Formula; System; Functional; Remark; NQCC of ⁶¹Ni [MHz]
magnesium oxide; Ni(Mg), charge +1, spin 1/2, about D4h symmetry, nucleus: Ni with 6 O at 1.94 to 2.13 Å, part of the defect and with the most spin; PBEsol on HSE06 geometries; not checked against measurements; -40.4